1. reaction Hf(cyclo[C(CH2)CHCHCHCH])(CH3O)(MeCp)(CH3)* → Hf(CH3O)(MeCp)(CH3)* + cyclo[C(CH2)CHCHCHCH]* on Hf/N-terminated HfN(100): r2SCAN+rVV10//rev-vdW-DF2 (remark: this method puts whole depositions too far uphill; an adsorbate's ring lies on the surface, and has nearly left its metal) ΔE of reaction with adsorbates at infinite separation -0.09 eV
2. α-cristobalite SiO$_{2}$(101) at a hydroxyl coverage of 4.9 nm⁻² (one OH per silanol Si), reaction In-O-H* + InMe3 → In-O-InMe2* + CH4 (next cycle's ligand exchange; following O-H* + InMe3 → O-InMe2* + CH4 and then O-InMe2* + H2O → O-InMe(OH)* + CH4 and then O-InMe(OH)* + H2O → O-In(OH)2* + CH4; the grafted In is bonded to one O and one OH of the surface), A$_{cell}$ = 1.63 nm²: r2SCAN+rVV10 (remark: not checked against measurements; other bonds change too; the reference surface relaxed to a lower form; the starting fragment isn't quite the equation's) energy of the separated products relative to the separated reactants -1.87 eV, ΔE$_{rxn}$ from separated reactants to products still adsorbed on the surface -2.09 eV, ΔE$_{des}$ (gaseous product) 0.21 eV